a Bi2GeS4(001) slab (#62) (terminated by 2 S, with Ge beneath) was studied in r2SCAN+rVV10, where its outward shift δz of outer S atoms with respect to mid-slab equals -0.22 angstrom.

Within r²SCAN, the (110) surface of MnGe (P213) (ending in Ge over MnGe) is found to have an outward shift δz of outer Ge atoms with respect to mid-slab of 0.11 angstrom.

an ordered SnSe1.5S0.5(-111) slab (#2) (Se-terminated, with S beneath) was studied in r2SCAN+rVV10, where its outward shift δz of outer Se atoms with respect to mid-slab equals -0.05 angstrom.

a Ga2GeSe(101) slab (#122) (terminated by half a plane of Ga, with Se beneath) was studied in r²SCAN, where its outward shift δz of outer Ga atoms with respect to mid-slab equals -0.60 angstrom.

Within r²SCAN, the (10-10) surface of Nd3FeGaSe7 (P63) (ending in half a plane of Fe over Se, Se, Se, Nd, Nd, Se, GaSe, Nd, Se, Se, Se, Se, Nd, GaSe, Se, Nd, Nd, Se, Se, Se, 2 Fe and Se) is found to have an outward shift δz of outer Fe atoms with respect to mid-slab of -0.74 angstrom.

The (0001) surface of SrIrTeO6 (P312) (ending in half a plane of IrTe over 3 O) was studied in r²SCAN, where its outward shift δz of outer Ir atoms with respect to mid-slab equals -0.81 angstrom and its outward shift δz of outer Te atoms with respect to mid-slab equals -0.21 angstrom.

a TlNdP2S7(010) slab (#14) (S-terminated, with TlS beneath) was studied in r2SCAN+rVV10, where its outward shift δz of outer S atoms with respect to mid-slab equals 0.12 angstrom.

Within r²SCAN, a CuV3O8(001) slab (#2) (terminated by half a plane of Cu, with O beneath) is found to have an outward shift δz of outer Cu atoms with respect to mid-slab of -0.43 angstrom.

The (210) surface of TaTe4 (P4/mcc) (ending in Te over Te, half a plane of Te and Te) was studied in r2SCAN+rVV10, where its outward shift δz of outer Te atoms with respect to mid-slab equals -0.30 angstrom.

a C12H12Br3N2Sb(001) slab (#2) (Br-terminated, with 2 H beneath) was studied in r2SCAN+rVV10, where its outward shift δz of outer Br atoms with respect to mid-slab equals -0.32 angstrom.

The (111) surface of fluorite-type CuAl2 (Fm-3m) (ending in Al over Cu) was studied in r²SCAN, where its outward shift δz of outer Al atoms with respect to mid-slab equals -0.12 angstrom.

The (10-1) surface of Cs2CrH4F10 (P21/c) (ending in F over F and H) was studied in r2SCAN+U, where its outward shift δz of outer F atoms with respect to mid-slab equals -0.14 angstrom.

Within r²SCAN, a BaMn3O6(010) slab (#12) (BaMn3O6-terminated, with BaMn3O6 beneath) is found to have an outward shift δz of outer Ba atoms with respect to mid-slab of 0.05 angstrom.

Within r²SCAN, a Gd3CuSiS7(11-20) slab (#173) (terminated by Gd (out of GdS), with Gd, S (out of GdS) and S beneath) is found to have an outward shift δz of outer Gd atoms with respect to mid-slab of -0.60 angstrom.

The (001) surface of Lu2SiO5 (P21/c) (ending in O over half a plane of Lu2Si2O2, O, O and O) was studied in r²SCAN, where its outward shift δz of outer O atoms with respect to mid-slab equals -0.03 angstrom.

Within r²SCAN, a Co2GaGe2(0001) slab (#164) (Ge-terminated, with Co beneath) is found to have an outward shift δz of outer Ge atoms with respect to mid-slab of 0.00 angstrom.

a Ca4MgSe5(10-17) slab (#166) (terminated by half a plane of Se, with Ca, Se, Ca, Se and Mg beneath) was studied in r2SCAN+rVV10, where its outward shift δz of outer Se atoms with respect to mid-slab equals 0.25 angstrom.

Within r²SCAN, a LiMg4Os2H13(0001) slab (#194) (MgH3-terminated, with Os beneath) is found to have an outward shift δz of outer Mg atoms with respect to mid-slab of -0.34 angstrom and an outward shift δz of outer H atoms with respect to mid-slab of 0.09 angstrom.

The (100) surface of Nb4FeP (P4/mcc) (ending in half a plane of P over Nb) was studied in r²SCAN, where its outward shift δz of outer P atoms with respect to mid-slab equals -0.25 angstrom.

The (110) surface of C6H12Cl2GeSe2 (Cmc21) (ending in H over Ge) was studied in r2SCAN+rVV10, where its outward shift δz of outer H atoms with respect to mid-slab equals 0.09 angstrom.

Within r²SCAN, a LaRh2ZnSi(100) slab (#129) (LaRh2ZnSi-terminated, with LaRh2ZnSi beneath) is found to have an outward shift δz of outer La atoms with respect to mid-slab of -0.08 angstrom, an outward shift δz of outer Zn atoms with respect to mid-slab of -0.03 angstrom and an outward shift δz of outer Si atoms with respect to mid-slab of 0.08 angstrom.

a Sc6VO12(21-34) slab (#148) (ScO3-terminated, with Sc4VO6 beneath) was studied in r²SCAN, where its outward shift δz of outer Sc atoms with respect to mid-slab equals -0.22 angstrom.

a wolframite-type MnMoO4(010) slab (#13) (terminated by 2 O, with Mn beneath) was studied in r2SCAN+U, where its outward shift δz of outer O atoms with respect to mid-slab equals 0.02 angstrom.

Within r2SCAN+rVV10, a Ba3AgUS6(01-12) slab (#167) (terminated by half a plane of BaAg, with S beneath) is found to have an outward shift δz of outer Ba atoms with respect to mid-slab of -0.16 angstrom and an outward shift δz of outer Ag atoms with respect to mid-slab of 0.13 angstrom.

Within r²SCAN, a Pb2ZrTiO6(11-20) slab (#160) (O-terminated, with half a plane of O and Pb2ZrTiO2 beneath) is found to have an outward shift δz of outer O atoms with respect to mid-slab of -0.34 angstrom.

The (110) surface of ScTiFe4 (F-43m) (ending in half a plane of Fe over ScTiFe2) was studied in r²SCAN, where its outward shift δz of outer Fe atoms with respect to mid-slab equals -0.10 angstrom.

Within r²SCAN, a Ni2Ge(10-10) slab (#194) (NiGe-terminated, with 2 Ni beneath) is found to have an outward shift δz of outer Ni atoms with respect to mid-slab of -0.06 angstrom and an outward shift δz of outer Ge atoms with respect to mid-slab of 0.02 angstrom.

The (131) surface of ErNiSi3 (Cmmm) (ending in NiSi3 over 2 Er) was studied in r²SCAN, where its outward shift δz of outer Ni atoms with respect to mid-slab equals -0.27 angstrom.

Within r2SCAN+rVV10, the (010) surface of Cu2GeTe3 (Imm2) (ending in CuTe over GeTe) is found to have an outward shift δz of outer Cu atoms with respect to mid-slab of -0.51 angstrom and an outward shift δz of outer Te atoms with respect to mid-slab of 0.09 angstrom.

a Rb2C6O4Br2·2H2O(11-1) slab (#14) (terminated by Br (out of BrH), with half a plane of Rb2O2, H (out of BrH) and OH beneath) was studied in r2SCAN+rVV10, where its outward shift δz of outer Br atoms with respect to mid-slab equals 0.07 angstrom.

The (001) surface of YCrO4F (C2/m) (ending in O over Cr) was studied in r²SCAN, where its outward shift δz of outer O atoms with respect to mid-slab equals -0.05 angstrom.

The (111) surface of fluorite-type PtGa2 (Fm-3m) (ending in Ga over Pt) was studied in r²SCAN, where its outward shift δz of outer Ga atoms with respect to mid-slab equals -0.19 angstrom.